DFT results

Calculations on Co3Pt5 (Cmmm) (no spin) with r²SCAN yield a volume per atom of 13.5 Å3/atom.
Calculations on BaSrLaBiO6 (Cm) with r²SCAN yield a ΔEf of -2.63 eV per atom.
Calculations on Zr5Al3 (I4/mcm) (-2.25% uniaxial strain along [001]) with GGA-PBEsol yield a theoretical band gap of 0.00 eV.
Calculations on CrNi3 (Pmmm) (+1.5% biaxial strain in the (001) plane, other dimensions held) with LDA yield a magnetic moment of 0.00 Bohr magnetons per atom.